Simulation summary

Task: estimate the TASK result for YAgSe2(100) (P-421m, no. 113) (16.6-Å-thick slab).
Answer: valence band maximum below the vacuum level 6.0 eV

Q: What does HSE12s give for ScBi3O6(010) (P21/c, no. 14) (9.2-Å-thick slab)?
A: The valence band maximum below the vacuum level is 6.1 eV.

Q: What does PBEsol give for the (10-10) surface of CdSnS2 (P63mc) (14.1 Å film) (remark: doubtful: the cells may differ in a second way, such as a distortion that only some of them made, so their differences needn't come from the stated change)?
A: The valence band maximum below the vacuum level is 4.9 eV.

Q: What does WC give for tetragonal NaBH4(001) (P42/nmc, no. 137) (11.6-Å-thick slab)?
A: The valence band maximum below the vacuum level is 6.8 eV.